Calculated properties

Crystal  Symmetry  experimental value  Theory  Remark  Result
Zn3GeP2Se2  Pm, no. 6  -  r2SCAN+rVV10  without scattering by electrons  lattice contribution to the thermal conductivity along a at 300 K (Boltzmann transport, r2SCAN functional) 13.09 W/(m K); BTE-calculated b-direction phonon thermal conductivity κph at 300 K in r2SCAN 15.49 W/(m K); phonon thermal conductivity along the c axis at 300 K from r2SCAN Boltzmann transport calculations 12.57 W/(m K); κL (avg., isotopically pure, 300 K, r2SCAN-BTE) 14.21 W/(m K); r2SCAN-BTE phonon thermal conductivity at 300 K, maximised over all directions 15.49 W/(m K)
PtHfO4  P2/c  -  r2SCAN  -  lattice contribution to the thermal conductivity along a at 300 K (Boltzmann transport, r2SCAN functional) 17.65 W/(m K); BTE-calculated b-direction phonon thermal conductivity κph at 300 K in r2SCAN 17.39 W/(m K); phonon thermal conductivity along the c axis at 300 K from r2SCAN Boltzmann transport calculations 22.91 W/(m K); phonon mean free path at 50% cumulative lattice thermal conductivity at 300 K (BTE, r2SCAN) 118.6 nm; κL (avg., isotopically pure, 300 K, r2SCAN-BTE) 19.40 W/(m K); Γ_4ph/Γ_total of heat-carrying phonons at 300 K (r2SCAN, BTE) 2.9 %
Tb4Ga2O9  P2_1/c, no. 14  -  r2SCAN  -  lattice contribution to the thermal conductivity along a at 300 K (Boltzmann transport, r2SCAN functional) 2.67 W/(m K); BTE-calculated b-direction phonon thermal conductivity κph at 300 K in r2SCAN 2.41 W/(m K); phonon thermal conductivity along the c axis at 300 K from r2SCAN Boltzmann transport calculations 2.08 W/(m K); phonon mean free path at 50% cumulative lattice thermal conductivity at 300 K (BTE, r2SCAN) 52.2 nm; κL (avg., isotopically pure, 300 K, r2SCAN-BTE) 2.39 W/(m K); Γ_4ph/Γ_total of heat-carrying phonons at 300 K (r2SCAN, BTE) 10.0 %
Gd5Y3O12  I2_12_12_1, no. 24  -  r2SCAN  without scattering by spins  lattice contribution to the thermal conductivity along a at 300 K (Boltzmann transport, r2SCAN functional) 9.86 W/(m K); BTE-calculated b-direction phonon thermal conductivity κph at 300 K in r2SCAN 9.88 W/(m K); phonon thermal conductivity along the c axis at 300 K from r2SCAN Boltzmann transport calculations 9.53 W/(m K); κL (avg., isotopically pure, 300 K, r2SCAN-BTE) 9.81 W/(m K); r2SCAN-BTE phonon thermal conductivity at 300 K, maximised over all directions 9.88 W/(m K)
CsRbCdSnTe4  I222  -  r2SCAN+rVV10  -  lattice contribution to the thermal conductivity along a at 300 K (Boltzmann transport, r2SCAN functional) 0.64 W/(m K); BTE-calculated b-direction phonon thermal conductivity κph at 300 K in r2SCAN 0.65 W/(m K); phonon thermal conductivity along the c axis at 300 K from r2SCAN Boltzmann transport calculations 1.22 W/(m K); phonon mean free path at 50% cumulative lattice thermal conductivity at 300 K (BTE, r2SCAN) 16.2 nm; κL (avg., isotopically pure, 300 K, r2SCAN-BTE) 0.84 W/(m K); Γ_4ph/Γ_total of heat-carrying phonons at 300 K (r2SCAN, BTE) 9.9 %
Ca4HoO(BO3)3  Cm  -  r2SCAN  -  lattice contribution to the thermal conductivity along a at 300 K (Boltzmann transport, r2SCAN functional) 1.44 W/(m K); BTE-calculated b-direction phonon thermal conductivity κph at 300 K in r2SCAN 1.51 W/(m K); phonon thermal conductivity along the c axis at 300 K from r2SCAN Boltzmann transport calculations 2.01 W/(m K); phonon mean free path at 50% cumulative lattice thermal conductivity at 300 K (BTE, r2SCAN) 4.5 nm; κL (avg., isotopically pure, 300 K, r2SCAN-BTE) 1.71 W/(m K); Γ_4ph/Γ_total of heat-carrying phonons at 300 K (r2SCAN, BTE) 27.0 %
VW6O12  R-3, no. 148  -  r2SCAN  without scattering by spins  lattice contribution to the thermal conductivity along a at 300 K (Boltzmann transport, r2SCAN functional) 9.84 W/(m K); BTE-calculated b-direction phonon thermal conductivity κph at 300 K in r2SCAN 9.84 W/(m K); phonon thermal conductivity along the c axis at 300 K from r2SCAN Boltzmann transport calculations 17.22 W/(m K); κL (avg., isotopically pure, 300 K, r2SCAN-BTE) 12.34 W/(m K); r2SCAN-BTE phonon thermal conductivity at 300 K, maximised over all directions 17.22 W/(m K)
CAS2  P-3c1, no. 165  CaAl2Si2O8 (anorthite, P-1): thermal conductivity = 1.67 W/(m K) (bulk average, natural An96, from water-saturated powder, needle probe), thermal conductivity = 1.68 W/(m K) (295 K)  r2SCAN  -  lattice contribution to the thermal conductivity along a at 300 K (Boltzmann transport, r2SCAN functional) 10.99 W/(m K); BTE-calculated b-direction phonon thermal conductivity κph at 300 K in r2SCAN 10.99 W/(m K); phonon thermal conductivity along the c axis at 300 K from r2SCAN Boltzmann transport calculations 6.37 W/(m K); phonon mean free path at 50% cumulative lattice thermal conductivity at 300 K (BTE, r2SCAN) 27.2 nm; κL (avg., isotopically pure, 300 K, r2SCAN-BTE) 9.51 W/(m K); Γ_4ph/Γ_total of heat-carrying phonons at 300 K (r2SCAN, BTE) 6.1 %
Cd4Te3S  Pmm2  -  r2SCAN+rVV10  -  lattice contribution to the thermal conductivity along a at 300 K (Boltzmann transport, r2SCAN functional) 3.64 W/(m K); BTE-calculated b-direction phonon thermal conductivity κph at 300 K in r2SCAN 3.05 W/(m K); phonon thermal conductivity along the c axis at 300 K from r2SCAN Boltzmann transport calculations 3.03 W/(m K); phonon mean free path at 50% cumulative lattice thermal conductivity at 300 K (BTE, r2SCAN) 131.7 nm; κL (avg., isotopically pure, 300 K, r2SCAN-BTE) 3.27 W/(m K); Γ_4ph/Γ_total of heat-carrying phonons at 300 K (r2SCAN, BTE) 28.2 %
BaAu2SiSe4  I222, no. 23  -  r2SCAN+rVV10  -  lattice contribution to the thermal conductivity along a at 300 K (Boltzmann transport, r2SCAN functional) 1.62 W/(m K); BTE-calculated b-direction phonon thermal conductivity κph at 300 K in r2SCAN 0.51 W/(m K); phonon thermal conductivity along the c axis at 300 K from r2SCAN Boltzmann transport calculations 1.06 W/(m K); phonon mean free path at 50% cumulative lattice thermal conductivity at 300 K (BTE, r2SCAN) 10.4 nm; κL (avg., isotopically pure, 300 K, r2SCAN-BTE) 1.07 W/(m K); Γ_4ph/Γ_total of heat-carrying phonons at 300 K (r2SCAN, BTE) 13.5 %
Se8S  C2, no. 5  -  r2SCAN+rVV10  -  lattice contribution to the thermal conductivity along a at 300 K (Boltzmann transport, r2SCAN functional) 0.68 W/(m K); BTE-calculated b-direction phonon thermal conductivity κph at 300 K in r2SCAN 0.64 W/(m K); phonon thermal conductivity along the c axis at 300 K from r2SCAN Boltzmann transport calculations 3.47 W/(m K); phonon mean free path at 50% cumulative lattice thermal conductivity at 300 K (BTE, r2SCAN) 8.8 nm; κL (avg., isotopically pure, 300 K, r2SCAN-BTE) 1.62 W/(m K); Γ_4ph/Γ_total of heat-carrying phonons at 300 K (r2SCAN, BTE) 14.4 %
MnIr2Se4  C2/m, no. 12  -  r2SCAN  without scattering by spins  lattice contribution to the thermal conductivity along a at 300 K (Boltzmann transport, r2SCAN functional) 2.73 W/(m K); BTE-calculated b-direction phonon thermal conductivity κph at 300 K in r2SCAN 8.00 W/(m K); phonon thermal conductivity along the c axis at 300 K from r2SCAN Boltzmann transport calculations 6.67 W/(m K); κL (avg., isotopically pure, 300 K, r2SCAN-BTE) 5.42 W/(m K); r2SCAN-BTE phonon thermal conductivity at 300 K, maximised over all directions 8.00 W/(m K)